| Formula | Space group | Theory | Result | experiment |
|---|---|---|---|---|
| KBiP2O7 | P1 | r2SCAN | calculated band gap 5.15 eV | - |
| NiFe(PO4)F | C2/c | PBE+U | formation energy -2.17 eV per atom | - |
| CrBeB | Pnma | r2SCAN | bulk modulus 194 GPa | - |
| molybdenum(III) bromide | Pmmn | r2SCAN+rVV10 | density 4.91 g/cm³; cohesive energy 3.35 eV/atom | MoBr3 (phase not stated): density 4.89 g/cm³ |